Calculated properties

InGaZnO4 in the amorphous phase, Ga atom (bonded to 4 O; 3.92 Å from the defect) at an O vacancy holding two H (charge 0; as two H on metals; the missing O was bonded to 2 Ga and 1 Zn; nearest metals Ga at 1.9 Å, Zn at 2.1 Å, Ga at 2.5 Å, Ga at 3.1 Å and Zn at 3.4 Å)
functional: HSE06 on r2SCAN geometries
remark: such values missed their lab check; a learned potential made the glass
NQCC C_Q for Ga-71: -10.8 MHz